{"compound": "CoBe2Al4", "space_group": "Cmcm", "method": "r2SCAN meta-GGA", "shear modulus [GPa]": 65, "Young's modulus [GPa]": 165}
{"compound": "Si₃C₄", "space_group": "Pbam", "method": "r2SCAN+rVV10", "shear modulus [GPa]": 171, "Young's modulus [GPa]": 412}
{"compound": "Cs₃TlSb₂", "space_group": "C2/m", "method": "r2SCAN meta-GGA", "shear modulus [GPa]": 4, "Young's modulus [GPa]": 10}
{"compound": "LiFeAs", "space_group": "P4/nmm", "method": "r2SCAN meta-GGA", "shear modulus [GPa]": 36, "Young's modulus [GPa]": 87}
{"compound": "Ta₄Ru₃", "space_group": "R3̄m", "method": "DFT (PBEsol)", "shear modulus [GPa]": 97, "Young's modulus [GPa]": 257}
{"compound": "Ru₃OsSi₄", "space_group": "R3̄m", "method": "r2SCAN meta-GGA", "shear modulus [GPa]": 120, "Young's modulus [GPa]": 317}
{"compound": "Al₄Si₄C₇", "space_group": "R3̄m", "method": "r2SCAN meta-GGA", "shear modulus [GPa]": 157, "Young's modulus [GPa]": 371}
{"compound": "IrBe₅", "space_group": "F4̄3m", "method": "r2SCAN meta-GGA", "shear modulus [GPa]": 133, "Young's modulus [GPa]": 322}